First-principles data

1. β-Si₃N₄(0001) with 6.0 NH₂/nm² and 6.0 NH/nm², band of the antisymmetric C-H stretch of CH3 bonded to N (the lower in wavenumber of 2 such; 2 modes per cell) at the reacting site after the step N-Hf(NH2)(NMe2)2* + NH3 → N-Hf(NH2)2(NMe2)* + HNMe2 (earlier: Hf(NMe2)4 binds at N-H and loses NMe2 as HNMe2, then NH3 replaces the grafted group's NMe2 with NH2, releasing HNMe2), 1.5 nm² cell: r2SCAN+rVV10 (remark: such values missed their lab check in r2SCAN+rVV10; the product may have lower forms) harmonic wavenumber of the band's lowest mode 2938 cm-1, harmonic wavenumber of the band's highest mode 2953 cm-1, harmonic wavenumber (as seen by a field normal to the surface) 2939 cm-1, harmonic wavenumber (as seen by a field parallel to the surface) 2950 cm-1
2. (NH₂ + H)/GaN(101̄0) at full coverage (one NH₂ atop each surface Ga, one H atop each surface N), band of the scissor of NH2 bonded to Ga (2 modes per cell) at the reacting site after the step N-H* + HfCl4 → N-HfCl3* + HCl, 1.0 nm² cell: r2SCAN+rVV10 (remark: the product may have lower forms) harmonic wavenumber of the band's lowest mode 1579 cm-1, harmonic wavenumber of the band's highest mode 1599 cm-1, harmonic wavenumber (as seen by a field normal to the surface) 1590 cm-1, harmonic wavenumber (as seen by a field parallel to the surface) 1595 cm-1
3. α-cristobalite SiO2(101) with 4.9 single silanols per nm², band of the antisymmetric C-H stretch of CH3 bonded to Al (2 modes per cell) at the reacting site after the step O-SiMe3* + AlMe2(OiPr) → O-AlMe(OiPr)* + SiMe4 (earlier: SiMe3(NMe2) binds at O-H and loses NMe2 as HNMe2), 1.6 nm² cell: r2SCAN+rVV10 (remark: such values missed their lab check in r2SCAN+rVV10; the product may have lower forms) harmonic wavenumber of the band's lowest mode 3073 cm-1, harmonic wavenumber of the band's highest mode 3082 cm-1, harmonic wavenumber (as seen by a field normal to the surface) 3074 cm-1, harmonic wavenumber (as seen by a field parallel to the surface) 3079 cm-1
4. OH-terminated 4H-SiC(0001) (one OH per surface Si atom), band of the O-H stretch of hydrogen-bonded OH bonded to Si (the highest in wavenumber of 3 such; 3 modes per cell) at the reacting site after the step O-H* + HfCl4 → O-HfCl3* + HCl, 1.0 nm² cell: r2SCAN+rVV10 (remark: an idealized termination; the product may have lower forms) harmonic wavenumber of the band's lowest mode 3648 cm-1, harmonic wavenumber of the band's highest mode 3696 cm-1, harmonic wavenumber (as seen by a field normal to the surface) 3677 cm-1, harmonic wavenumber (as seen by a field parallel to the surface) 3672 cm-1
5. clean InP(110), band of the rock of CH3 bonded to Si (the 2nd highest in wavenumber of 4 such; 2 modes per cell) at the reacting site after the step SiMe3(NMe2) → SiMe3* + NMe2*, 1.5 nm² cell: r2SCAN+rVV10 (remark: the product may have lower forms) harmonic wavenumber of the band's lowest mode 841 cm-1, harmonic wavenumber of the band's highest mode 847 cm-1, harmonic wavenumber (as seen by a field normal to the surface) 846 cm-1, harmonic wavenumber (as seen by a field parallel to the surface) 841 cm-1
6. (NH₂ + H)/AlN(101̄0) at full coverage (one NH₂ atop each surface Al, one H atop each surface N), band of the bend of NH bonded to three Al (the 4th highest in wavenumber of 4 such; 2 modes per cell) at the reacting site before the step N-H* + N-Hf(NH2)3* → (N)2Hf(NH2)2* + NH3 (earlier: HfCl4 binds at N-H and loses Cl as HCl, then NH3 replaces the grafted group's Cl with NH2, releasing HCl (three times)), 0.9 nm² cell: r2SCAN+rVV10 harmonic wavenumber of the band's lowest mode 883 cm-1, harmonic wavenumber of the band's highest mode 890 cm-1
7. hydroxyl-terminated α-Al₂O₃(0001) (15.3 μ-OH/nm²), band of the O-H stretch of weakly hydrogen-bonded OH bonded to two Al (the 2nd highest in wavenumber of 3 such; 2 modes per cell) at the reacting site after the step Ru(dmbd)(CO)3 → Ru(dmbd)(CO)2* + CO (dmbd = 2,3-dimethylbutadiene), 1.4 nm² cell: r2SCAN+rVV10 (remark: such values missed their lab check in r2SCAN+rVV10; the product may have lower forms) harmonic wavenumber of the band's lowest mode 3791 cm-1, harmonic wavenumber of the band's highest mode 3806 cm-1
8. H/Si(100)-(2×1) at 1 ML coverage (one H on each dimerized Si), band of the skeletal bend at CH bonded to two C and Hf (mixed with the bend of CH bonded to two C and Hf; the highest in wavenumber of 3 such; 2 modes per cell) at the reacting site after the step Si-H* + Hf(MeCp)2Me(OMe) → Si-Hf(MeCp)2(OMe)* + CH4, 1.2 nm² cell: r2SCAN+rVV10 (remark: the product may have lower forms) harmonic wavenumber of the band's lowest mode 863 cm-1, harmonic wavenumber of the band's highest mode 868 cm-1